Computed values

Formula, System, Theory, Remark, "Surface excess stress per side of the slab, parallel to the 5.06 Å cell axis (negative if compressive) [N/m]", "Surface excess stress per side of the slab, at right angles to the 5.06 Å cell axis (negative if compressive) [N/m]", Absolute in-plane excess shear stress per surface parallel to the 5.06 Å cell edge [N/m]
free-standing (101) slab of polar orthorhombic (Pca21) ZrO2 with 8 cation layers, "[001] polar axis, two-sided HCl adsorption, 1 per side per 37 Å² cell, sides defined by the as-cut polarization", r2SCAN+rVV10, "not checked against measurements; the film left that phase as it relaxed, and what it became depends on the search", -2.49, 0.64, 0.23